GaCuY (C2/m) by r2SCAN -> Cu-site bond length averaged over the 10 nearest neighbours 2.879 angstrom